Ti3C2N in P-3m1, #164 by isotropic Eliashberg theory in r²SCAN -> superconducting temperature by isotropic Eliashberg theory in r2SCAN 0.0 K
Y2MoRu3 in P63/mmc, #194 by isotropic Eliashberg theory in r²SCAN -> superconducting temperature by isotropic Eliashberg theory in r2SCAN 4.3 K
TmPt7Sb2 in I4/mmm, #139 by isotropic Eliashberg theory in r²SCAN -> superconducting temperature by isotropic Eliashberg theory in r2SCAN 0.0 K
A15 Ta3Sb by isotropic Eliashberg theory in r²SCAN -> superconducting temperature by isotropic Eliashberg theory in r2SCAN 0.1 K [experiment: superconducting temperature 0.72 K (A15)]
NaAuIn2 in Cmcm, #63 by isotropic Eliashberg theory in r²SCAN -> superconducting temperature by isotropic Eliashberg theory in r2SCAN 0.1 K
V2RhC in P63/mmc, #194 by isotropic Eliashberg theory in r²SCAN -> superconducting temperature by isotropic Eliashberg theory in r2SCAN 1.0 K
BaYCd4 in P6/mmm, #191 by isotropic Eliashberg theory in r²SCAN -> superconducting temperature by isotropic Eliashberg theory in r2SCAN 0.6 K
rock-salt titanium nitride in Fm-3m, #225 by isotropic Eliashberg theory in r²SCAN -> superconducting temperature by isotropic Eliashberg theory in r2SCAN 11.6 K [experiment: superconducting temperature 4.8 K (fcc)]